formula; space group; case; theory; mean distance from Na to its 2 nearest neighbours [Å]
NaAgAu2O2; Cmme, orthorhombic; (1,1) superlattice; GGA-PBEsol; 2.187